First-principles data

1. baddeleyite (ZrO2), Ge atom occupying a Zr lattice site paired with a Si atom occupying a Zr lattice site, charge -2, atom: O with 1 Si at 1.62 Å and 1 Zr at 2.23 Å, 1.6 Å from the defect: PBEsol ΔSCF on r²SCAN geometries (remark: such values missed their lab check) O 1s BE shift referenced to the same crystallographic site in the pristine host -0.05 eV, O 1s BE shift referenced to the mean over O sites in the pristine host -0.28 eV
2. bare (110)-oriented tantalum surface, ordered monolayer of the sulfonic acid C6H6O3S (R-SO3H → RSO3* + ½ H2, R = phenyl), 5.21 molecules per nm², 2 per cell: r²SCAN+rVV10 on rev-vdW-DF2 geometries (remark: not checked against measurements; a packing with broken molecules is lower, so the layer may not last) energy change per molecule on reaction of the gas with the uncoated surface (negative if energy is released) -2.66 eV
3. amorphous SiO2 bearing 4.1 OH groups per square nanometer, C atom (in a molecule with no bond to the surface; bonded to 3 H and Si; one of 2 alike) of intact adsorbed SiMe2Cl2, coverage 0.69 per nm²: PBEsol ΔSCF on r²SCAN+rVV10 geometries (remark: not checked against measurements; one small patch, and a learned potential made the glass; the surface is metastable, as it has a lower form) core-level C 1s binding-energy shift (relative to C bonded to 3 H and Si in gaseous SiMe2Cl2) -0.63 eV
4. (V_S + 2H) defect near the interface of amorphous Al2O3 with a MoS2 monolayer, 1.5 Å into the monolayer MoS2 from interface 1: HSE06+D3(BJ) (remark: one site in one model; one charge is only metastable; this method missed its lab check) 0/-1 transition energy above the valence-band top of single-layer MoS2 2.24 eV
5. hydroxylated hexagonal La2O3(0001), with 10.0 OH per nm², reaction O-H* + O-Ti(NMe2)3* → (O)2Ti(NMe2)2* + HNMe2 (later ligand exchange; following O-H* + Ti(NMe2)4 → O-Ti(NMe2)3* + HNMe2; the grafted Ti is bonded to one O and one OH of the surface), 1.20 nm² cell: transition-state theory on r²SCAN+rVV10 (remark: this method missed its lab check on barriers) lg(k/s⁻¹) at 100 °C 11.6, lg(k/s⁻¹) at 200 °C 11.8, lg(k/s⁻¹) at 300 °C 12.0, lg(k/s⁻¹) at 400 °C 12.1
6. uncovered (10-10) surface of hexagonal wurtzite-type ZnO, ordered monolayer of the phosphonic acid C12H24F3O3P (R-PO(OH)2 → RPO3H* + H*, R = 12,12,12-trifluorododecyl, H* on a surface anion): r²SCAN+rVV10 on rev-vdW-DF2 geometries (remark: not checked against measurements; a small difference, which magnifies errors; at one density or more, protons moved, so the layer isn't quite the equation's product) energy change per molecule added on taking the packing density from 2.39 to 2.98 per nm² (negative if energy is released) -4.5 eV, energy change per molecule added on taking the packing density from 2.98 to 3.98 per nm² (negative if energy is released) -3.2 eV
7. CO-precovered Ir(211) (9.1 CO per nm²) with adsorbed CH3OH, 1.09 nm² cell: r²SCAN+rVV10//rev-vdW-DF2 (remark: the same calculation in rev-vdW-DF2 missed its lab check on clean surfaces) energy of adsorption (negative = exothermic) -0.86 eV, change in adsorption energy relative to the clean surface (positive = weaker binding) 0.25 eV
8. amorphous oxide with a metal composition of In:Ga:Zn = 2:3:1, O atom (neighbours Ga at 1.94 Å (which has 4 O), Zn at 2.05 Å (4 O), In at 2.20 Å (6 O), In at 2.22 Å (5 O); 2.48 Å from the defect) at an O vacancy holding one H (charge -1; as H on metal; the missing O was bonded to 1 In and 2 Ga; nearest metals In at 1.8 Å, Ga at 1.8 Å, Ga at 2.4 Å, Zn at 2.8 Å and In at 2.9 Å): HSE06 on r²SCAN geometries (remark: such values missed their lab check; a learned potential made the glass; metals trap two of the electrons, and in HSE06 such forms are almost never as stable as charge +1) ¹⁷O QCC (C_Q) 2.52 MHz, quadrupolar asymmetry parameter ηQ 0.32
9. HfSiO4 (I41/amd), N on O's site next to P on Si's site, in its lowest form at each charge: r²SCAN (remark: not checked against measurements) lowest principal elastic dipole moment at charge 0 (positive sign: defect expands the lattice) -4.0 eV, P2 (q = 0), elastic dipole tensor eigenvalue with P1 ≤ P2 ≤ P3 (positive for expansion) 0.1 eV, elastic dipole tensor, max. principal value (q = 0, > 0 for expansion) 0.3 eV
10. P-4m2 InAlP2 doped with 1.4×10²¹ cm⁻³ Mg (12.5% of the In sites), ordered alloy, periodic array of neutral dopants, at the undoped r2SCAN lattice, no spin-orbit coupling: r²SCAN (remark: not checked against measurements) free-hole density normalized to the dopant density (p/N_dop) 1
11. the gas-phase ligand exchange Ir(CH2CHCHCH2)Cp + Al(CH3)3 → Ir(CH2CHCHCH2)(CH3) + Al(CH3)2Cp: ωB97M-V//ωB97X-D3(BJ) Eckart tunneling correction factor for the highest transition state at 100 °C 1, Eckart tunneling correction factor for the highest transition state at 200 °C 1, Eckart tunneling correction factor for the highest transition state at 300 °C 1, Eckart tunneling correction factor for the highest transition state at 400 °C 1
12. Si, substitutional As atom paired with a native Si interstitial, net spin 0 μB at charge +3 and 1 μB at charge +2: HSE (remark: one charge is never the lowest (negative U); the pair isn't bound at some charges) (3+/2+) thermodynamic transition level above the valence band edge 0.25 eV, (3+/2+) thermodynamic transition level below the conduction band edge 0.89 eV
13. cubic ruthenium silicide RuSi (Pm-3m, #221), interstitial Br, most stable site, Br taken from Br2 gas: r²SCAN+rVV10 on rescaled r²SCAN geometries (remark: not checked against measurements; the small cell strains the interstitial, raising its energy) energy of solution ΔE_sol (ZPE not included) 10.83 eV, heat of solution with the ZPE correction calculated in r2SCAN 10.87 eV
14. hafnium zirconium oxide HfZrO4 (Pc, #7), Mg atom occupying a Hf lattice site paired with a W atom occupying a Hf lattice site, polar orthorhombic phase, Hf and Zr in alternate (001) planes, charge -2, spin 1, about C1 symmetry, nucleus: Mg with 6 O at 2.07 to 2.30 Å, part of the defect, 3.57 Å from the atom with the most spin: DD-PBE0 on HSE06 geometries Voronoi atomic spin population ρ 0.003 electrons
15. hexagonal tantalum nitride TaN (P-6m2, #187), Ge dissolved, rich limits set by the pure elements or spontaneous vacancies, ignoring other compounds: r²SCAN (remark: this method missed its lab check; may not be converged with the cell's size; this route is in doubt) equilibrium activation energy for diffusion by the N vacancy mechanism, relative to its most stable site (Ta-rich limit) 6.71 eV, activation energy for N-vacancy-mediated diffusion at equilibrium under N-rich conditions, referenced to the most stable site 14.19 eV
16. 4H-SiC, S atom occupying a C lattice site paired with a Si-site vacancy, on the hexagonal site of C and the quasi-cubic site of Si, net spin 1 μB at charge -1 and 0 μB at charge -2: DD-r²SCAN (remark: such barriers missed their lab check, and real ones can be far lower) classical thermal barrier for electron capture from the 1D configuration-coordinate model, starting charge state -1 0.24 eV, Marcus barrier for electron capture in charge state -1 0.26 eV, activation barrier for capture of a hole at charge -2, Marcus model 2.41 eV
17. m-HfO2, C atom occupying an O lattice site paired with a Sn atom occupying a Hf lattice site, on the O site with 3 Hf neighbours at a mean 2.08 Å, net spin 1 μB at charge +3 and 0 μB at charge +2: DD-r²SCAN (remark: it has rearranged away from the named sites; one charge is never the lowest (negative U)) generalised configuration coordinate offset ΔQ between the +3 and +2 charge states 2.57 amu^½ Å, maximum atomic displacement between charge states +3 and +2 0.28 Å
18. polar orthorhombic (Pca21) HfO2 with La on 6.25% of the cation sites and compensating vacancies on 1.56% of the O sites, clamped to the polar phase's (001) plane at +1% biaxial strain, in its own lowest orientation, one quasi-random Hf30La2O63 cell: r²SCAN+rVV10 cell volume normalized per cation site 34.01 Å³, mean in-plane stress (tensile positive) 1.9 GPa
19. beta-Si3N4 (P63/m), Hf on Si's site next to O on N's site, charge -3, on the N site with 3 Si at 1.73 to 1.74 Å, atom: Si with 1 O at 1.65 Å and 3 N at 1.75 Å, 1.6 Å from the defect: r²SCAN ground-state q_Bader(Si) 3.08 e, Bader charge difference Δq of Si (defective minus pristine crystal) 0.00 e
20. amorphous Ga-Zn oxide (Ga:Zn = 1:1), Ga atom (bonded to 4 O at 1.83 to 1.96 Å), defect-free, quenched sample 5: HSE06 on r²SCAN geometries (remark: such values missed their lab check; a learned potential made the glass) ⁷¹Ga NMR quadrupolar coupling parameter C_Q -22.2 MHz
21. N substituting for O near the a-Al2O3/a-In3GaZn2O8 interface, 6.9 Å into the amorphous In3GaZn2O8 from interface 1: HSE (remark: one site in one model; a metastable level; the glass itself may hold the carrier; includes a wider rearrangement of the stack; this method missed its lab check) +3/+2 CTL referenced to the VBM of amorphous In3GaZn2O8 1.85 eV, +2/+1 CTL referenced to the VBM of amorphous In3GaZn2O8 1.94 eV, +1/0 CTL referenced to the VBM of amorphous In3GaZn2O8 2.16 eV
22. hydroxylated α-Al2O3(0001), with 15.3 bridging OH per nm², reaction O-H* + O-Al(OH)2* → (O)2Al(OH)* + H2O (condensation; following O-H* + AlMe3 → O-AlMe2* + CH4 and then O-AlMe2* + H2O → O-AlMe(OH)* + CH4 and then O-AlMe(OH)* + H2O → O-Al(OH)2* + CH4; the grafted Al is bonded to one O and one OH of the surface), 1.37 nm² cell: transition-state theory on RPBE//r²SCAN+rVV10 (remark: not checked against measurements) log₁₀[k(100 °C)/s⁻¹] for the barrier-crossing step 3.5, log₁₀[k(200 °C)/s⁻¹] for the barrier-crossing step 5.4, log₁₀[k(300 °C)/s⁻¹] for the barrier-crossing step 6.6, log₁₀[k(400 °C)/s⁻¹] for the barrier-crossing step 7.5
23. reaction 2 Ni(EtCp)2(g) + 3 AlI3(g) + 5/2 H2(g) → Ni2Al3(s) + 4 cyclo[C(CHCH3)CHCHCHCH](g) + 9 HI(g): rev-vdW-DF2 (remark: this method missed its lab check, putting depositions too far uphill) ΔE_rxn (electronic) 7.89 eV, thermodynamic driving force as ΔG of reaction at 200 °C, each gas at 1 bar 3.38 eV, thermodynamic driving force as ΔG of reaction at 300 °C, each gas at 1 bar 2.60 eV, thermodynamic driving force as ΔG of reaction at 400 °C, each gas at 1 bar 1.82 eV
24. substitutional carbon (C_O) with additional hydrogen near the a-HfO2/a-InGaZnO4 heterointerface, 3.1 Å into the amorphous InGaZnO4 from interface 1: r²SCAN (remark: one site in one model; one charge is only metastable; the glass itself may hold the carrier; includes a wider rearrangement of the stack; its depth differs with its charge; the same calculation in HSE06 missed its lab check) +2/+1 CTL referenced to the VBM of amorphous InGaZnO4 1.72 eV